{"formula": "Sr3TiAl2O9", "sg": "P-3m1", "case": "+1% biaxial strain in the (0001) plane, other dimensions held", "xc": "vdW-DF-cx", "DOS within ~0.4 eV of EF [states/eV per atom]": 0.569}
{"formula": "La2AlPtGe2", "sg": "Pc", "xc": "BEEF-vdW", "DOS within ~0.4 eV of EF [states/eV per atom]": 0.614, "LaAlGe–LaPtGe mixing energy (I41md endmembers as reference) [meV atom⁻¹]": 17.76}
{"formula": "Rh₂PdAuNi₄Ge₄", "sg": "I4mm, no. 107", "case": "+1.6% biaxial (001) strain at constant perpendicular cell length", "xc": "HSE06", "DOS within ~0.4 eV of EF [states/eV per atom]": 0.198, "strain energy per atom [meV atom⁻¹]": 8.389, "half-trace of the in-plane stress tensor (compression negative) [GPa]": 6.024}
{"formula": "Ba2Rh4Ge2AsP", "sg": "Amm2", "xc": "BLYP", "DOS within ~0.4 eV of EF [states/eV per atom]": 0.496}
{"formula": "In₂Sb₂Te₅Se", "sg": "Pm, no. 6", "xc": "rVV10", "DOS within ~0.4 eV of EF [states/eV per atom]": 0.257, "maximum zone-centre vibrational frequency of the computational cell [cm⁻¹]": 155.9, "InSbTe₃–InSbSe₃ mixing energy (R3m endmembers as reference) [meV atom⁻¹]": 0.262}
{"formula": "Zr4CoNi", "sg": "I422", "xc": "LAK", "DOS within ~0.4 eV of EF [states/eV per atom]": 1.097}
{"formula": "Y₂PS", "sg": "C2/m, no. 12", "xc": "vdW-DF3-opt1", "DOS within ~0.4 eV of EF [states/eV per atom]": 0.330}
{"formula": "MgRuIrSn", "sg": "Imm2, no. 44", "xc": "PBEsol", "DOS within ~0.4 eV of EF [states/eV per atom]": 0.477}